{"compound": "aluminium nitride (AlN)", "system": "Sb atom occupying a N lattice site (Sb_N), charge +2, spin 1, about Cs symmetry, nucleus: Al with 4 N at 1.84 to 1.95 Å and 1 Al at 2.58 Å, 4.68 Å from the atom with the most spin, mean of 2 alike", "method": "DD-PBE0 on HSE06 geometries", "remark": "the sign means little, as η is near 1", "²⁷Al nuclear quadrupole coupling constant (NQCC) [MHz]": -8.79}